DFT results

## monoclinic Eu(NO₃)(OH)₂ (space group P2₁)
r2SCAN+rVV10 results
electrons per atom (filled shells, Eu 5d): 1.1
band centre from the valence band top (filled shells, Eu 5d): -3.19 eV
electrons per atom (filled shells, Eu 4f): 6.2
band centre from the valence band top (filled shells, Eu 4f): -0.81 eV
electrons per atom (filled shells, N 2p): 1.8
band centre from the valence band top (filled shells, N 2p): -7.88 eV